Calculated properties

Crystal	Symmetry	Case	Functional	Remark	Result	measured
Ca2 Cu1 In1 P2	P-6m2, no. 187	using the Ca2AuCuP2 cell parameters	r2SCAN+SOC	-	density of states within about 0.2 eV of the Fermi level 0.417 states/eV per atom	-
Al2 Mo1 Ni3	P4/mmm, no. 123	-	BEEF-vdW	-	volume 12.5 Å³/atom	-
B1 Na1 S4 Si1	I-4, no. 82	-	HSE06+BSE	-	refractive index at 589 nm with excitons 2.463	-
As2 Ni1 Pd1 Zn2	P-4m2, no. 115	+1.5% axial strain along [100] at fixed cross-section	HSE12s	-	density of states within about 0.2 eV of the Fermi level 0.218 states/eV per atom; energy relative to the unstrained cell 1.684 meV/atom; uniaxial stress, positive in tension 2.299 GPa	-
Ta5Cr	P4/mmm	-	SevenNet-l3i5 (machine-learned potential)	-	shear modulus (Hill average) 26.34 GPa; Young's modulus (Hill average) 75.78 GPa; elastic constant C11 257.1 GPa; elastic constant C12 180.2 GPa; elastic constant C13 178.5 GPa; elastic constant C33 254.6 GPa	-
Al1 B2 Ga1 P4	Amm2, no. 38	-	Hartree-Fock+SOC	-	volume 16.4 Å³/atom	-
Ag1 Pd1 Rh1 Zr1	Pmmm, no. 47	-	RPA@r2SCAN	-	energy of formation -0.59 eV/atom	-
Ga3AlP2Sb2	Cmm2	+4.5% uniaxial strain along [001]	SevenNet-0 (machine-learned potential)	without LO-TO splitting	top optical phonon 364 cm-1	-
Cd2 Rb2 Sn1 Te4	C2/m, no. 12	-	DFT-HSE06	-	volume 37.1 Å³/atom	-
As2 Ga4 P1 Sb1	I-4, no. 82	-	DFT-PBEsol	-	energy of formation -0.26 eV/atom	-
MnGa2S4	I-4	-1.5% biaxial strain in the (001) plane	DD-r2SCANH	-	largest spin moment on one atom 4.475 μB	-
galena (PbS)	Fm-3m	-	LC-ωPBE	-	calculated band gap 4.66 eV	band gap 0.42 eV (300 K)